r2SCAN meta-GGA gives Ca$_2$Ag$_3$ intermetallic [Cmce] a resistivity times mean free path along worst axis of 21.7 ×10⁻¹⁶ Ω m². r2SCAN meta-GGA predicts that Co$_3$Rh$_4$ intermetallic [I4/mmm] has a resistivity times mean free path along worst axis of 11.1 ×10⁻¹⁶ Ω m² and a spin polarisation of current of 16 %. r2SCAN meta-GGA gives SrLaMg2Ru [P4/mmm] a resistivity times mean free path along worst axis of 22.9 ×10⁻¹⁶ Ω m². r2SCAN meta-GGA predicts that Ag$_6$FSe$_2$ [C2/m] has a resistivity times mean free path along worst axis of 88.3 ×10⁻¹⁶ Ω m².